compound & symmetry & case & functional & result \\
\hline
Sc2SbO2 & I4/mmm & - & DFT (PBEsol) & energy of formation -2.67 eV per atom \\
ZnCdTe2 & P-4m2 & -1.5% uniaxial strain along [110] & r2SCAN meta-GGA & volume 31.7 Å³ per atom \\
In₂AgNi₂Pd₃ & R3m & - & DFT (PBEsol) & volume 15.0 Å³ per atom \\
C₁₂H₂₄N₂S₂ & P1̄ & - & HSE06+D3 & computed band gap 3.02 eV \\
4H-ZnS & P63mc & -0.5% biaxial strain in the (11-20) plane & G0W0+BSE & median energy of the optical transitions 6.224 eV \\
AlPd₆Ta & P4/mmm & - & EAM (force field) & volume 15.4 Å³ per atom \\
ordered Cu₂Zn₀.₅Cd₀.₅SnS₄ & C2 & - & r2SCAN meta-GGA & volume 20.5 Å³ per atom \\
ordered Mg₀.₅Zn₁.₅PbTe₃ & P3m1 & - & r2SCAN+D3(BJ) & mean electron mass 0.49 electron masses \\